First-principles data

Within MACE-MPA-0+D3(BJ) (machine-learned potential), trigonal ZrSe2 (space group P-3m1) (uniaxial [1-100] strain of +2%) is found to have a lowest optical phonon at the zone centre (negative if imaginary) of 123.0 cm⁻¹.
tetragonal GaSbP2 (space group P-4m2) was studied in MACE-MPA-0 (machine-learned potential), where its lowest optical phonon at the zone centre (negative if imaginary) equals 49.73 cm⁻¹.
Within PET-OMAD-S (machine-learned potential), a 2D slab of AlI3 is found to have a lowest optical phonon at the zone centre (negative if imaginary) of 46.77 cm⁻¹.
polar orthorhombic HfO2 (space group Pca2_1) (+1.6% strain along the [010] axis, no transverse cell relaxation) was studied in PBEsol, where its lowest optical phonon at the zone centre (negative if imaginary) equals 118.5 cm⁻¹, its mean electronic relative permittivity equals 5.075 and its long-wavelength refractive index (mean over directions) equals 2.253. As measured, unstrained HfO2 (phase not stated) has an electronic permittivity of 4 (from refractive index squared) and a refractive index of 2.08 (at 480 nm).